DFT results

initially bare Al(110), then modified (added F: 8.9 per nm²), recoil ejection of AlF from the surface, kick along the outward normal to the group AlF as a whole with ligands that it shared with its neighbours, which has 7 Al-Al and 1 F-Al bonds to the surface and whose Al lies 4.31 Å below the highest atom, 0.90 nm² cell at 0 K, one trajectory after a recoil of 6.032 eV; r²SCAN molecular dynamics; local moment μ(AlF) (within atomic spheres, t = 206.67 fs) 0.00 μ_B; local moment μ(AlF) (within atomic spheres, t = 321.09 fs) 0.00 μ_B; local moment μ(AlF) (within atomic spheres, t = 422.43 fs) 0.00 μ_B; local moment μ(AlF) (within atomic spheres, t = 474.73 fs) 0.00 μ_B; local moment μ(AlF) (within atomic spheres, t = 517.23 fs) 0.00 μ_B; local moment μ(AlF) (within atomic spheres, t = 559.73 fs) 0.00 μ_B